Simulation summary

The reaction O-H* + HfCp(OMe)3 → O-Hf(C5H5)(OMe)2* + MeOH (HfCp(OMe)3 = (cyclopentadienyl)trimethoxohafnium) at a full inhibitor layer of aniline (bound by aniline + OH* → C6H6N* + H2O; 4.2 per nm²) on a-HfO₂ slab with 6.7 surface OH per nm² (1.19 nm² cell) was studied in rev-vdW-DF2//r2SCAN+rVV10 (remark: not checked against measurements; a surface atom is drawn up, over an unknown barrier; one patch of a glass that a learned potential made), where its ΔE_rxn (separated reactants → adsorbed products) equals 0.88 eV and its reaction energy between isolated reactants and isolated products equals 1.38 eV.